{"compound": "polar orthorhombic (Pca21) HfO2 with Pb on 6.25% of the cation sites and compensating vacancies on 3.12% of the O sites", "system": "fully relaxed Hf30Pb2O62 supercell, one special quasi-random structure", "method": "HSE06", "tr(ε^S)/3 (static, relative)": 22.0, "low-frequency dielectric constant along [100], the long axis, at constant strain": 20.3, "ε_22^S (static)": 22.4, "ε_cc(0) at fixed strain, c being the polar axis": 23.3}
{"compound": "Gd-doped anatase TiO2 with 2 Gd substituting for Ti and 1 oxygen vacancy per 16 formula units", "system": "energetically most favorable arrangement found, stress-free cell (P1), referred to ideal anatase axes with a ≤ b, mechanically clamped single-domain response at 0 K", "method": "r2SCAN+rVV10 with PBEsol's Born charges and ε∞", "remark": "this method missed its lab check; the anatase cell is probably only metastable; the cell is polar, so this may be a frozen ferroelectric's response", "average total (electronic + ionic) dielectric constant": 35.4, "a-axis static dielectric constant": 35.7, "static dielectric constant along b": 48.7, "static dielectric constant along c": 21.7}
{"compound": "Y-doped tetragonal (P42/nmc) ZrO2 with Y on 6.25% of cation sites and compensating vacancies on 1.56% of O sites", "system": "film constrained in plane to the (111) net of the polar phase, biaxially strained by -1%, own lowest-energy orientation, alloy modeled by one Zr30Y2O63 SQS", "method": "r2SCAN", "remark": "the same calculation in r2SCAN+rVV10 missed its lab check", "tr(ε^S)/3 (static, relative)": 50.1, "static ε^S_33 in the film frame, fourfold axis at ~55° to the film normal": 63.8, "lowest principal clamped static permittivity ε^S": 20.6, "intermediate principal static dielectric constant (strain-clamped)": 45.7, "largest principal static ε_r at constant strain": 84.1}
{"compound": "Cd-doped tetragonal (P42/nmc) ZrO2 with Cd on 6.25% of cation sites and compensating vacancies on 3.12% of O sites", "system": "fully relaxed Zr30Cd2O62 supercell, one special quasi-random structure", "method": "PBEsol", "remark": "the same calculation in r2SCAN+rVV10 missed its lab check", "tr(ε^S)/3 (static, relative)": 47.1, "lowest principal clamped static permittivity ε^S": 23.5, "intermediate principal static dielectric constant (strain-clamped)": 54.4, "largest principal static ε_r at constant strain": 63.4}
{"compound": "rutile TiO2 codoped with 1 Sc_Ti and 1 F_O per 8 f.u.", "system": "energetically preferred among the configurations studied, no residual stress, space group No. 44 (Imm2), a ≤ b (ideal rutile host axes), monodomain at 0 K with strain held fixed", "method": "PBEsol", "remark": "the same calculation in r2SCAN+rVV10 missed its lab check; undoped rutile TiO2 comes out much too soft", "average total (electronic + ionic) dielectric constant": 114, "a-axis static dielectric constant": 119, "static dielectric constant along b": 119, "static dielectric constant along c": 105}
{"compound": "polar orthorhombic (Pca21) HfO2 with Ca on 3.12% of the cation sites and compensating vacancies on 1.56% of the O sites", "system": "(001) film, +2% biaxial strain, one Hf31CaO63 SQS", "method": "r2SCAN", "remark": "not checked against measurements", "tr(ε^S)/3 (static, relative)": 24.4, "through-thickness static dielectric constant at fixed strain": 25.4, "ε_∞ (mean)": 4.63, "low-frequency dielectric constant along [100], the long axis, at constant strain": 20.4, "ε_22^S (static)": 27.4, "ε_cc(0) at fixed strain, c being the polar axis": 25.4}
{"compound": "monoclinic (P21/c) ZrO2 with Gd on 6.25% of the cation sites and compensating vacancies on 1.56% of the O sites", "system": "clamped to the polar phase's (001) plane at +1% biaxial strain, in its own lowest orientation, one quasi-random Zr30Gd2O63 cell", "method": "r2SCAN", "remark": "not checked against measurements", "tr(ε^S)/3 (static, relative)": 20.6, "static ε^S_33 in the film frame, long axis along the normal and twofold axis in the plane": 17.4, "ε_∞ (mean)": 4.79, "lowest principal clamped static permittivity ε^S": 17.1, "intermediate principal static dielectric constant (strain-clamped)": 22.0, "largest principal static ε_r at constant strain": 22.6}
{"compound": "Sr4Ti3O10 (Ruddlesden-Popper)", "system": "(001) film clamped to the lattice of SrRuO3, space group Cmce, the ideal Ruddlesden-Popper cell's axes a ≤ b, single domain at 0 K and fixed strain", "method": "LDA", "remark": "the same calculation in r2SCAN+rVV10 missed its lab check; functionals disagree on whether it's polar; its symmetry isn't settled", "average total (electronic + ionic) dielectric constant": 242, "static relative permittivity along the film normal": 34.2, "a-axis static dielectric constant": 346, "static dielectric constant along b": 346, "static dielectric constant along c": 34.2}